Computed values

Compound & Symmetry & Theory & ΔE relative to Pm-3m [meV per atom] \\
\hline
hexagonal YAlO3 & P63/mmc & optB88-vdW & -19.54 \\